Computed values

## Ti2Ta4C3 (P3m1)
GGA-PBEsol results
density of states within about 0.2 eV of the Fermi energy: 0.755 states/eV per atom